- amorphous In-Zn oxide (In:Zn = 1:3), Zn atom (bonded to 4 O; 3.99 Å from the defect) at an O vacancy holding one H (charge +1; as H on metal; the missing O was bonded to 1 In and 3 Zn; nearest metals Zn at 1.7 Å, In at 2.1 Å, Zn at 2.2 Å, Zn at 2.5 Å and Zn at 3.1 Å): LAK on r2SCAN geometries (remark: such values missed their lab check; a learned potential made the glass) C_Q (e²qQ/h) of ⁶⁷Zn 28.0 MHz
- amorphous In-Ga-Zn-O (In:Ga:Zn = 1:1:4), Zn atom (bonded to 4 O; 3.62 Å from the defect) at interstitial H (charge +1; as a hydroxyl; nearest metals Zn at 2.5 Å, In at 2.6 Å, Ga at 2.7 Å, In at 2.8 Å and Zn at 2.9 Å): r2SCAN meta-GGA (remark: such values missed their lab check; a learned potential made the glass) C_Q (e²qQ/h) of ⁶⁷Zn 25.2 MHz, electric field gradient asymmetry parameter 0.43
- amorphous In-Ga-Zn-O (In:Ga:Zn = 5:1:6), Zn atom (bonded to 4 O; to 5 O without the defect; 3.66 Å from the defect) at an O vacancy holding one H (charge -1; as H on metal; the missing O was bonded to 1 In, 1 Ga and 2 Zn; nearest metals Zn at 1.9 Å, Ga at 1.9 Å, In at 2.2 Å, Zn at 2.3 Å and Zn at 3.4 Å): HSE06 on r2SCAN geometries (remark: such values missed their lab check; a learned potential made the glass; it may ionize in a larger cell; metals trap two of the electrons, and in HSE06 such forms are almost never as stable as charge +1) C_Q (e²qQ/h) of ⁶⁷Zn 16.8 MHz
- amorphous In-Ga-Zn-O (In:Ga:Zn = 3:1:2), Zn atom (bonded to 5 O at 1.94 to 2.29 Å), defect-free, melt-quenched sample 2: r2SCAN with semicore states (remark: such values missed their lab check; a learned potential made the glass) C_Q (e²qQ/h) of ⁶⁷Zn 26.8 MHz
- amorphous In-Ga-Zn-O (In:Ga:Zn = 2:1:1), Zn atom (bonded to 5 O; 3.24 Å from the defect) at interstitial H (charge -1; as H on metal; nearest metals Ga at 1.8 Å, In at 2.1 Å, Zn at 2.6 Å, Zn at 2.7 Å and In at 3.0 Å): LAK on r2SCAN geometries (remark: such values missed their lab check; a learned potential made the glass; usually not the lowest form at this charge) C_Q (e²qQ/h) of ⁶⁷Zn 12.6 MHz
- amorphous In-Ga-Zn oxide (In:Ga:Zn = 1:3:6), Zn atom (bonded to 5 O; 3.78 Å from the defect) at an O vacancy (charge +2; the missing O was bonded to 1 In, 2 Ga and 1 Zn; nearest metals Zn at 2.3 Å, In at 2.6 Å, Ga at 2.8 Å, Ga at 2.9 Å and Ga at 3.1 Å): r2SCAN meta-GGA (remark: such values missed their lab check; a learned potential made the glass) C_Q (e²qQ/h) of ⁶⁷Zn 25.9 MHz, electric field gradient asymmetry parameter 0.51
- amorphous In-Ga-Zn-O (In:Ga:Zn = 1:3:2), Zn atom (bonded to 4 O; 3.70 Å from the defect) at interstitial H (charge +1; as a hydroxyl; nearest metals Ga at 2.3 Å, Zn at 2.7 Å, In at 2.7 Å, Ga at 2.9 Å and In at 2.9 Å): r2SCAN meta-GGA (remark: such values missed their lab check; a learned potential made the glass; the sign means little, as η is near 1) C_Q (e²qQ/h) of ⁶⁷Zn 21.9 MHz, electric field gradient asymmetry parameter 0.91
- amorphous InGaZnO4, Zn atom (neighbours O at 1.90, 1.97 and 2.03 Å; H at 1.71 Å; nearest metal Ga at 2.93 Å; 1.71 Å from the defect) at an O vacancy holding two H (charge 0; as two H on metals; the missing O was bonded to 2 In, 1 Ga and 1 Zn; nearest metals In at 2.1 Å, Zn at 2.2 Å, Ga at 2.3 Å, In at 2.6 Å and Zn at 3.0 Å): HSE06 on r2SCAN geometries (remark: such values missed their lab check; a learned potential made the glass) C_Q (e²qQ/h) of ⁶⁷Zn -22.9 MHz, electric field gradient asymmetry parameter 0.46
- amorphous In-Ga-Zn-O (In:Ga:Zn = 1:1:2), Zn atom (bonded to 4 O; 3.35 Å from the defect) at an O vacancy holding one H (charge +1; as H on metal; the missing O was bonded to 1 In and 2 Zn; nearest metals Zn at 1.8 Å, Zn at 1.9 Å, In at 2.8 Å, Zn at 2.8 Å and Zn at 3.3 Å): LAK on r2SCAN geometries (remark: such values missed their lab check; a learned potential made the glass; the sign means little, as η is near 1) C_Q (e²qQ/h) of ⁶⁷Zn 13.7 MHz
- amorphous In-Ga-Zn-O (In:Ga:Zn = 2:1:2), Zn atom (bonded to 4 O; 3.74 Å from the defect) at an O vacancy holding one H (charge +1; as H on metal; the missing O was bonded to 1 In, 1 Ga and 1 Zn; nearest metals Ga at 1.6 Å, Zn at 2.0 Å, In at 2.4 Å, Zn at 3.5 Å and Zn at 3.7 Å): HSE06 on r2SCAN geometries (remark: such values missed their lab check; a learned potential made the glass) C_Q (e²qQ/h) of ⁶⁷Zn -22.6 MHz
- amorphous In-Ga-Zn-O (In:Ga:Zn = 3:1:1), Zn atom (bonded to 4 O; 2.54 Å from the defect) at interstitial H (charge -1; as a hydroxyl; nearest metals Zn at 2.5 Å, Ga at 2.5 Å, Zn at 2.5 Å, In at 2.6 Å and In at 2.8 Å): HSE06 on r2SCAN geometries (remark: such values missed their lab check; a learned potential made the glass; it may ionize in a larger cell; metals trap two of the electrons, and in HSE06 such forms are almost never as stable as charge +1; includes a lasting rearrangement of the glass) C_Q (e²qQ/h) of ⁶⁷Zn -24.1 MHz
- amorphous Ga-Zn oxide (Ga:Zn = 1:2), Zn atom (bonded to 4 O; 2.35 Å from the defect) at interstitial H (charge -1; as a hydroxyl; nearest metals Ga at 2.3 Å, Zn at 2.4 Å, Ga at 2.7 Å, Ga at 2.8 Å and Zn at 2.9 Å): HSE06 on r2SCAN geometries (remark: such values missed their lab check; a learned potential made the glass; metals trap two of the electrons, and in HSE06 such forms are almost never as stable as charge +1) C_Q (e²qQ/h) of ⁶⁷Zn -17.9 MHz
- amorphous In-Ga-Zn-O (In:Ga:Zn = 5:1:3), Zn atom (bonded to 4 O; 3.69 Å from the defect) at an O vacancy holding one H (charge +1; as H on metal; the missing O was bonded to 2 In and 2 Zn; nearest metals Zn at 1.7 Å, In at 2.5 Å, In at 2.7 Å, Zn at 2.8 Å and Ga at 3.1 Å): r2SCAN meta-GGA (remark: such values missed their lab check; a learned potential made the glass; includes a lasting rearrangement of the glass) C_Q (e²qQ/h) of ⁶⁷Zn -26.5 MHz, electric field gradient asymmetry parameter 0.28
- amorphous ternary oxide containing indium and zinc in a mole ratio of 1 to 5, Zn atom (bonded to 4 O; to 5 O without the defect; 2.03 Å from the defect) at an O vacancy holding one H (charge +1; as H on metal; the missing O was bonded to 4 Zn; nearest metals Zn at 2.0 Å, Zn at 2.1 Å, Zn at 2.2 Å, Zn at 2.6 Å and Zn at 3.6 Å): r2SCAN meta-GGA (remark: such values missed their lab check; a learned potential made the glass; includes a lasting rearrangement of the glass) C_Q (e²qQ/h) of ⁶⁷Zn 14.5 MHz, electric field gradient asymmetry parameter 0.87
- amorphous In-Ga-Zn oxide (In:Ga:Zn = 1:2:1), Zn atom (neighbours O at 1.90, 1.91 and 2.17 Å; H at 1.70 Å; nearest metal In at 3.11 Å; 1.7 Å from the defect) at an O vacancy holding two H (charge +2; as one H on metal and a hydroxyl; the missing O was bonded to 1 In, 2 Ga and 1 Zn; nearest metals Zn at 1.8 Å, In at 2.0 Å, Ga at 2.4 Å, Ga at 2.8 Å and Ga at 3.2 Å): HSE06 on r2SCAN geometries (remark: such values missed their lab check; a learned potential made the glass; includes a lasting rearrangement of the glass) C_Q (e²qQ/h) of ⁶⁷Zn -27.7 MHz, electric field gradient asymmetry parameter 0.74
- amorphous ternary oxide containing gallium and zinc in a mole ratio of 1 to 1, Zn atom (bonded to 4 O; 3.57 Å from the defect) at an O vacancy holding two H (charge +2; as one H on metal and a hydroxyl; the missing O was bonded to 2 Ga and 1 Zn; nearest metals Ga at 1.7 Å, Ga at 2.1 Å, Zn at 2.2 Å, Zn at 3.3 Å and Zn at 3.5 Å): HSE06 on r2SCAN geometries (remark: such values missed their lab check; a learned potential made the glass) C_Q (e²qQ/h) of ⁶⁷Zn -26.3 MHz
- amorphous ternary oxide containing indium and zinc in a mole ratio of 1 to 1, Zn atom (bonded to 3 O; to 4 O without the defect; 1.75 Å from the defect) at an O vacancy (charge 0; the missing O was bonded to 2 In and 1 Zn; nearest metals In at 1.7 Å, Zn at 1.7 Å, In at 1.8 Å, Zn at 3.4 Å and Zn at 3.5 Å): r2SCAN meta-GGA (remark: such values missed their lab check; a learned potential made the glass) C_Q (e²qQ/h) of ⁶⁷Zn 31.9 MHz, electric field gradient asymmetry parameter 0.06
- amorphous ternary oxide containing indium and zinc in a mole ratio of 1 to 2, Zn atom (bonded to 4 O; 3.43 Å from the defect) at interstitial H (charge -1; as H on metal; nearest metals Zn at 1.6 Å, Zn at 1.8 Å, Zn at 2.3 Å, Zn at 3.1 Å and In at 3.3 Å): HSE06 on r2SCAN geometries (remark: such values missed their lab check; a learned potential made the glass; usually not the lowest form at this charge; includes a lasting rearrangement of the glass) C_Q (e²qQ/h) of ⁶⁷Zn 12.4 MHz
- amorphous In-Ga-Zn-O (In:Ga:Zn = 2:2:1), Zn atom (bonded to 4 O; to 3 O without the defect; 2.39 Å from the defect) at interstitial H (charge +1; as a hydroxyl; nearest metals Zn at 2.4 Å, In at 2.4 Å, Zn at 2.6 Å, Ga at 2.7 Å and Zn at 2.9 Å): r2SCAN meta-GGA (remark: such values missed their lab check; a learned potential made the glass) C_Q (e²qQ/h) of ⁶⁷Zn 23.0 MHz, electric field gradient asymmetry parameter 0.49
- amorphous In-Ga-Zn-O (In:Ga:Zn = 4:2:3), Zn atom (bonded to 4 O; 3.59 Å from the defect) at interstitial H (charge -1; as a hydroxyl; nearest metals In at 2.3 Å, Zn at 2.5 Å, In at 2.6 Å, Zn at 2.8 Å and In at 2.9 Å): LAK on r2SCAN geometries (remark: such values missed their lab check; a learned potential made the glass; metals trap two of the electrons, and in HSE06 such forms are almost never as stable as charge +1; includes a lasting rearrangement of the glass) C_Q (e²qQ/h) of ⁶⁷Zn 17.8 MHz
- amorphous In-Ga-Zn oxide (In:Ga:Zn = 3:2:1), Zn atom (bonded to 5 O; 3.88 Å from the defect) at an O vacancy holding one H (charge +1; as H on metal; the missing O was bonded to 3 In and 1 Ga; nearest metals In at 1.9 Å, In at 2.2 Å, In at 2.6 Å, Ga at 2.7 Å and In at 3.8 Å): HSE06 on r2SCAN geometries (remark: such values missed their lab check; a learned potential made the glass) C_Q (e²qQ/h) of ⁶⁷Zn -23.7 MHz
- amorphous ternary oxide containing gallium and zinc in a mole ratio of 1 to 5, Zn atom (bonded to 4 O; 3.62 Å from the defect) at an O vacancy (charge 0; the missing O was bonded to 2 Ga and 1 Zn; nearest metals Ga at 1.4 Å, Ga at 1.6 Å, Zn at 1.7 Å, Zn at 3.3 Å and Zn at 3.4 Å): r2SCAN meta-GGA (remark: such values missed their lab check; a learned potential made the glass) C_Q (e²qQ/h) of ⁶⁷Zn 23.0 MHz, electric field gradient asymmetry parameter 0.57